Calculated properties

## a-InGaZnO (In:Ga:Zn = 2:1:2), O atom (bonded to 2 In and 1 Zn at 1.96 to 2.08 Å), melt-quench model no. 4, without defects
DFT-r2SCAN results
remark: such values missed their lab check; a learned potential made the glass
¹⁷O quadrupolar coupling constant C_Q: 5.87 MHz
ηQ: 0.58

## elementary step CH₂CNCH₂* + * → CH₂CN* + CH₂* on Si-terminated NiSi₂(111)
RPBE//rev-vdW-DF2 results
transition-state energy relative to the adsorbed reactant: 0.82 eV

## tetragonal Sn₇Ir₅ (I4mm), DFT-r2SCAN optimised crystal structure
DFT-r2SCAN results
areal ballistic conductance for transport normal to the (001) plane: 0.207 ×10¹⁵ S/m²
areal ballistic conductance for transport normal to the (100) plane: 0.276 ×10¹⁵ S/m²
areal ballistic conductance for transport normal to the (110) plane: 0.280 ×10¹⁵ S/m²
areal ballistic conductance for transport normal to the (101) plane: 0.242 ×10¹⁵ S/m²
areal ballistic conductance for transport normal to the (111) plane: 0.254 ×10¹⁵ S/m²

## oxygen vacancy with incorporated hydrogen near the interface between amorphous HfO₂ and the amorphous InGaZn₄O₇ beneath it, in the amorphous InGaZn₄O₇, 1.8 Å away from interface 1
DFT-r2SCAN results
remark: one site in one model; a lower structure may be missing; the passivant doesn't stay bonded at the defect; binding against interstitial H probably comes from the glass's unlike sites, not an attraction; not checked against measurements
energy to release H to an interstitial site 5.8 Å into amorphous InGaZn₄O₇, Fermi level at mid-gap of amorphous InGaZn₄O₇: 0.32 eV